DFT results

pair of neutral Tc and Re atoms in vacuum, lowest electronic state found, spin-unrestricted / scalar-relativistic LDA (remark: unlike r2SCAN's) / twice the total spin projection (2S_z) at 0.6 Å: 2
pair of neutral Hf and Hg atoms in vacuum, lowest electronic state found, spin-unrestricted / scalar-relativistic PBE0 (remark: unlike r2SCAN's) / twice the total spin projection (2S_z) at 2 Å: 2